[WC] NaBaSrO6I [F-43m]: K_0 = 88 GPa
[DFT-r2SCAN] VReCoPt [P2/m]: K_0 = 301 GPa
[DFT (LDA)] Au5In [P2/m], neutral indium on the gold site (site 2 of 3), 36 atoms/cell: average DOS within approximately ±0.4 eV of the Fermi level = 0.293 states/eV per atom
[SOGGA] C-type Y2O3, tantalum incorporated on the yttrium sublattice (site 1 of 2), sublattice concentration 1/16 (remark: doubtful: the moment doesn't fit the electron count, so bands are partly filled on this k-mesh): total spin magnetic moment of the cell = 0.594 μ_B, maximum atom-resolved spin moment = 0.501 μ_B
[DFT-HSE06] Pt3Ge2 [Cmcm], As substituting for Ge (7-fold site), 1 in 12: average DOS within approximately ±0.4 eV of the Fermi level = 0.305 states/eV per atom
[DFT-HSE06] MgAg2GeSe4 [C2]: calculated E_g = 1.60 eV
[DFT-PBEsol] Sr5Pt2Sn [Fmmm], zinc incorporated on the platinum sublattice, sublattice concentration 1/8: substitution energy E_sub = 1.48 eV
[DFT-HSE06] HfPo [P63/mmc]: calculated E_g = 0.00 eV
[DFT-HSE06] Ti4V2C3N3 [P3m1]: E_form = -1.26 eV per atom
[DFT (LDA)] VIrAl2 [Fm-3m]: θ_D^el = 455.7 K
[r²SCAN+SOC] TaNb3Ir5 [Imm2] (remark: doubtful: the cells may differ in a second way, such as a distortion that only some of them made, so their differences needn't come from the stated change): average DOS within approximately ±0.4 eV of the Fermi level = 0.574 states/eV per atom
[DFT-r2SCAN] PbCdSTe (11-20) [R3m], film thickness 8.4 Å: specific surface energy = 0.22 J/m2